- Cs2CuTaSe4 (space group P1, #1): r²SCAN+rVV10 formation energy from the elements -1.11 eV/atom
- HfSi5N8 (space group Pnma, #62): HSE06 calculated E_g 3.64 eV